Computed values

LAK on r2SCAN geometries run on amorphous ternary oxide containing gallium and zinc in a mole ratio of 1 to 2, O atom (bonded to 1 Ga and 3 Zn; 3.75 Å from the defect) at an O vacancy holding one H (charge -1; as H on metal; the missing O was bonded to 1 Ga and 3 Zn; nearest metals Ga at 1.7 Å, Zn at 1.9 Å, Zn at 2.1 Å, Zn at 2.3 Å and Ga at 3.5 Å) (remark: such values missed their lab check; a learned potential made the glass; metals trap two of the electrons, and in HSE06 such forms are almost never as stable as charge +1) finished: ¹⁷O quadrupolar coupling constant C_Q = -2.03 MHz